crystal & symmetry & system & theory & remark & result \\
\hline
PbGe$_2$SiO$_8$ & Pmmm, No. 47 & - & PBE & doubtful: the gap is so narrow that the bands may be crossed or inverted & calculated band gap 0.13 eV \\
Ti$_2$HfSr$_3$O$_9$ & P4/mmm, No. 123 & ε_[001] = -1.2%, uniaxial & r2SCAN & - & mean electron mass 0.68 electron masses \\
TiSc$_3$N$_4$ & Pm-3m, No. 221 & - & PBEsol & without LO-TO splitting & top optical phonon 570 cm⁻¹ \\
AuLi5Cl6 & R3 & - & LDA & - & mean electron mass 0.51 electron masses \\